{"compound": "half-Heusler MgPdSb", "space_group": "F-43m", "method": "r2SCAN meta-GGA", "volume per atom [A^3/atom]": 20.8}